{"compound": "SrTiO3", "space_group": "Amm2", "system": "-3% uniaxial strain along [001]", "method": "DFT (PBE)", "elastic strain energy [meV per atom]": 7.575, "longitudinal stress in uniaxial tension (+) or compression (−) [GPa]": -6.704}